(V_O + 2H) defect near the interface of SiO₂ with the GaN(11̄00) substrate, 0.7 Å into the amorphous SiO2 from interface 1; TASK (remark: one site in one model; a metastable level in HSE06; the same calculation in HSE06 missed its lab check); transition level above valence band of GaN (+1/0) 1.51 eV
nickel monosilicide (space group Pnma, No. 62), Pt-N complex (substitutional Pt and off-center substitutional N on two Ni sites), MnP type structure, 96-site supercell, 3.56 Å apart, on lattice sites 3.85 Å apart, sharing 1 host neighbour, N beside 3 Si and 1 Ni; RPBE on rescaled r2SCAN geometries (remark: not checked against measurements; may include binding to the vacancy beside N); binding energy (positive if they attract) 0.052 eV
a-InZnO (In:Zn = 1:2), O atom (bonded to 2 In and 2 Zn; 3.47 Å from the defect) at an O vacancy (charge 0; the missing O was bonded to 3 Zn; nearest metals Zn at 1.5 Å, Zn at 1.7 Å, Zn at 1.7 Å, Zn at 2.9 Å and Zn at 3.2 Å); HSE06 on r2SCAN geometries (remark: such values missed their lab check; a learned potential made the glass; the sign means little, as η is near 1); quadrupole coupling C_Q of ¹⁷O -3.08 MHz
AlH₃ + NiCl₂ → AlH₃Cl + NiCl reaction with all species adsorbed on Al-terminated Ni₂Al₃(101̄1); rev-vdW-DF2 (remark: this method missed its lab check); activation barrier from the separately adsorbed reactants 0.56 eV
monoclinic hafnium oxide (space group P2₁/c, No. 14), Hf-site Nb complexed with Hf-site Si, charge -1, spin 1, about C1 symmetry, nucleus: Hf with 7 O at 2.05 to 2.27 Å, 3.46 Å from the atom with the most spin; PBEsol on HSE06 geometries; net spin on the atom (in its Voronoi cell) 0.013 electrons
amorphous In-Ga-Zn oxide (In:Ga:Zn = 4:1:1), O atom (bonded to 3 In and 1 Zn; 2.86 Å from the defect) at an O vacancy (charge +2; the missing O was bonded to 2 In and 1 Zn; nearest metals In at 2.3 Å, Zn at 2.4 Å, In at 2.6 Å, Zn at 2.9 Å and In at 3.1 Å); r2SCAN (remark: such values missed their lab check; a learned potential made the glass); quadrupole coupling C_Q of ¹⁷O -1.72 MHz; field-gradient asymmetry η 0.62
amorphous multicomponent oxide with In, Ga and Zn cations in a mole ratio of 2:3:1, O atom (bonded to 1 In, 2 Ga and 1 Zn; 2.68 Å from the defect) at an O vacancy holding two H (charge 0; as two H on metals; the missing O was bonded to 1 In and 2 Ga; nearest metals In at 1.9 Å, Ga at 2.0 Å, Ga at 2.5 Å, Ga at 3.2 Å and Ga at 3.6 Å); HSE06 on r2SCAN geometries (remark: such values missed their lab check; a learned potential made the glass; includes a lasting rearrangement of the glass); quadrupole coupling C_Q of ¹⁷O -2.41 MHz
Ir(CH2CHCH2)3 adsorbed on Ir(211) precovered with 5.5 H per nm², 1.82 nm² cell; rev-vdW-DF2 (remark: this method missed its lab check on clean surfaces); adsorption energy (negative if bound) -3.62 eV; change in adsorption energy from the clean surface (positive if weaker) 1.90 eV